DFT results

Crystal, System, Functional, Remark, Hirshfeld moment of Pt [μB], Net spin moment [μB]
"lone platinum (Pt) atom on free-standing pristine monolayer 1H-WSe₂, lattice stretched 4% in both in-plane directions", at the first-order saddle point of the penetration path, r2SCAN+rVV10, the spin state depends on the k-mesh; the top is a crossing of two electronic states, 0.06, 2